PBE predicts that Mg6ZnO7 (R-3m) (+1.6% uniaxial strain along [0001], other dimensions held) has a calculated direct gap Eg,dir of 3.175 eV. PW91 gives Ge5Si (P-3m1, #164) a V/N of 23 A^3/atom. PBE predicts that Mo3Cr3Si2 (R32, #155) (remark: doubtful: it includes the strain energy of another functional's geometry) has an E_form of -0.3 eV per atom. PBEsol predicts that CdZnGeO4 (Imma, #74) has a calculated direct gap Eg,dir of 0.923 eV.